Computed values

crystal  space group  system  theory  remark  substitutional energy [eV]
CaCdPH  P63mc  Lu_Ca, 1 out of 8  HSE06  doubtful: it includes the strain energy of another functional's geometry  1.08
AgAlO2  P63/mmc  Fe substituting for Al, 1 in 8  PBEsol  -  5.16
NaGaGeS4  I-4  Si substituting for Ge, 1 in 4  HSE06  -  -1.04
Cu2B2S3Se  C2  Pt_Cu, 1 out of 8  r2SCAN+D3(BJ)-ATM  -  1.61